With r2SCAN+U shifted to the HSE06 gap, we obtain for Ba3CrZr2O9 [C2/m, no. 12] a principal refractive index at 589 nm (35° from a) of 2.13, a refractive index n for 589 nm light polarised at 36° to the c axis of 2.26 and a n_b(589 nm) of 2.28.